| Crystal | Space group | Case | Method | Remark | Calculated band gap [eV] | experiment |
|---|---|---|---|---|---|---|
| BaNiCuSi | P-6m2 | - | HSE06 | - | 0.0 | - |
| tetragonal V₃Cu₂ | No. 139 | pressure: 6 GPa | HSE06 | - | 0.0 | - |
| monoclinic TeSe₂ | No. 5 | - | DD-RSH-CAM | - | 1.0 | - |
| Hf3SSe2Te3 | P3m1 | -3% biaxial strain in the (0001) plane | MN12-SX | - | 0.0 | - |
| orthorhombic Ba₂As₂O₇ | No. 74 | - | AM05 | - | 0.4 | - |
| B1 ScP | - | - | HISS | - | 0.0 | band gap = 1.1 eV |
| trigonal BaLuO₆I | No. 149 | - | DD-r2SCANH+SOC | - | 6.0 | - |
| WIn2AsO8 | Cmmm | - | HSE06 | - | 0.0 | - |
| monoclinic Cd₂Mg₄S₅O | No. 8 | - | DSH | - | 3.1 | - |
| rhombohedral Cd₂Hg₃Te₅ | No. 160 | - | HSE06 | - | 0.4 | - |
| tetragonal AgZn₂InSe₄ | No. 121 | ε_biax = -1.5% in the (001) plane | HSE06 | - | 1.5 | - |
| GaAl7N4As4 | R3m | on the lattice of GaAl7N4P4 | optB88-vdW | - | 0.0 | - |
| rhombohedral InAl₄N₂P₃ | No. 160 | - | HSE06 | - | 0.6 | - |
| orthorhombic Sc₂HfN₃ | No. 71 | - | HSE12s | - | 0.0 | - |
| tetragonal Tl₂PtBr₄Cl₂ | No. 139 | - | HSE06 | - | 2.1 | - |
| trigonal Cs₂LiInCl₆ | No. 164 | [11̄00] axis strained uniaxially by +0.75% | DD-r2SCANH+SOC | - | 7.2 | - |
| rhombohedral K₂BaMo₂O₈ | No. 166 | [11̄00] axis strained uniaxially by +2% | r2SCAN+D3(BJ)-ATM | - | 4.9 | - |
| Pd3PtAg2S6 | P-3m1 | - | HSE06 | - | 1.4 | - |
| monoclinic InAl₇N₅AsP₂ | No. 6 | [010] axis strained uniaxially by -2% | sX-LDA | - | 0.0 | - |
| cubic FeV | No. 221 | ε_biax = -3% in the (001) plane | PBEsol+DMFT | - | 0.0 | - |
| cubic Laves phase YbCo₂ | - | - | PBEsol+SOC | 4f levels left out | 0.0 | - |
| In3GaSb4 | R-3m | - | HISS | - | 0.0 | - |
| rhombohedral BaSrSeTe | No. 160 | - | PBEsol | - | 1.5 | - |
| hexagonal La₂Ni₃Ga | No. 187 | - | HSE06 | - | 0.0 | - |
| K3TlF4 | Pm-3m | - | DD-r2SCANH | - | 6.8 | - |
| tetragonal SrAg₃Ga | No. 107 | - | optB88-vdW | - | 0.0 | - |
| rhombohedral V₄Mo | No. 166 | pressure: 12 GPa | r2SCAN | - | 0.0 | - |
| trigonal CsZnGaF₆ | No. 149 | - | DSH | - | 11.8 | - |
| L12 Mn3Ge | Pm-3m | - | HSE06 | - | 0.0 | Mn3Ge (phase not stated): band gap = 0 eV (a metal, no gap) |
| tetragonal Fr₅CuO₂Te | No. 123 | under biaxial strain of -3% in the (110) plane, other dimensions fixed | HISS | - | 2.0 | - |
| Ir7Al | Fm-3m | - | r2SCAN+rVV10 | - | 0.0 | - |
| RbNaCdTe2 | I-4m2 | - | HSE03 | - | 1.7 | - |